First-principles data

Task: estimate the r2SCAN+rVV10 result for Sb_B defect in a freestanding h-BN monolayer (remark: depends on the cell's size; a lower bound, as the guest's own compounds aren't counted; not checked against measurements).
Answer: ΔH_f(q = 0), B-rich, Sb referenced to its elemental solid 4.64 eV and ΔH_f(q = 0), N-rich, Sb referenced to its elemental solid 1.95 eV

Q: What does r2SCAN+rVV10 give for Co substitution at W paired with a neighbouring H adatom, free-standing 2D 2H-WS2 (remark: a lower bound, as the guest's own compounds aren't counted; not checked against measurements)?
A: The E^f[X⁰] in the W-rich limit, with μ(Co) from hcp Co and μ(H) from H2(g) is 3.57 eV and the E^f[X⁰] in the S-rich limit, with μ(Co) from hcp Co and μ(H) from H2(g) is 1.02 eV.

Q: What does rev-vdW-DF2 give for P on Se's site beside a vacancy of Se across the layer in free-standing monolayer 2H-WSe2 (remark: a lower bound, as the guest's own compounds aren't counted; not checked against measurements)?
A: The formation energy in the neutral charge state in the W-rich limit, with P referenced to black P is 2.49 eV and the formation energy in the neutral charge state in the Se-rich limit, with P referenced to black P is 3.97 eV.

Q: What does rev-vdW-DF2 give for In_Mo in free-standing monolayer 2H-MoS2 (remark: not checked against measurements)?
A: The formation energy when neutral (from solid In and bcc Mo) is 5.48 eV.

Task: estimate the rev-vdW-DF2 result for Sb-for-Sn substitution in suspended single-layer SnSe with puckered (phosphorene-like) structure (remark: a lower bound, as the guest's own compounds aren't counted; not checked against measurements).
Answer: ΔH_f(q = 0), Sn-rich, Sb referenced to its elemental solid 1.32 eV and ΔH_f(q = 0), Se-rich, Sb referenced to its elemental solid 0.63 eV

Q: What does HSE06 give for C on Te's site in free-standing monolayer 2H-MoTe2 (remark: not checked against measurements)?
A: The formation energy when neutral (from graphite and solid Te) is 2.68 eV.

Q: What does rev-vdW-DF2 give for O2 on Se's site in free-standing monolayer InSe (remark: a lower bound, as the guest's own compounds aren't counted; not checked against measurements)?
A: The neutral dopant formation energy in In-rich conditions with O2(g) as the O reference is -3.80 eV and the neutral dopant formation energy in Se-rich conditions with O2(g) as the O reference is -2.92 eV.

Q: What does HSE06 give for O at the S site of monolayer PdS2 in the pentagonal phase (free-standing) (remark: a hybrid suits the metal reservoir poorly; a lower bound, as the guest's own compounds aren't counted; not checked against measurements)?
A: The neutral dopant formation energy in S-rich conditions with O2(g) as the O reference is 0.05 eV and the neutral dopant formation energy in Pd-rich conditions with O2(g) as the O reference is -0.59 eV.

Task: estimate the rev-vdW-DF2 result for Se_Mo in free-standing monolayer 2H-MoSe2 (remark: not checked against measurements).
Answer: formation energy when neutral (from solid Se and bcc Mo) 5.00 eV, formation energy of the neutral defect under Mo-rich conditions 5.92 eV and formation energy of the neutral defect under Se-rich conditions 3.15 eV

Task: estimate the rev-vdW-DF2 result for Cl on S's site in free-standing monolayer 1T-ZrS2 (remark: depends on the cell's size; a lower bound, as the guest's own compounds aren't counted; not checked against measurements).
Answer: neutral dopant formation energy in Zr-rich conditions with Cl2(g) as the Cl reference -2.95 eV and neutral dopant formation energy in S-rich conditions with Cl2(g) as the Cl reference -0.60 eV

Q: What does HSE06 give for S monovacancy in a free-standing GaS monolayer (remark: not checked against measurements)?
A: The charge-neutral formation energy, α-S reference is 3.03 eV, the formation energy of the neutral defect under Ga-rich conditions is 1.48 eV and the formation energy of the neutral defect under S-rich conditions is 3.03 eV.

Task: estimate the HSE06 result for gold atom replacing selenium in a free-standing 1T-PtSe2 monolayer (remark: depends on the cell's size; a hybrid suits the metal reservoir poorly; a lower bound, as the guest's own compounds aren't counted; not checked against measurements).
Answer: formation energy in charge state 0, Pt-rich conditions, with Au in equilibrium with fcc Au 1.39 eV and formation energy in charge state 0, Se-rich conditions, with Au in equilibrium with fcc Au 2.17 eV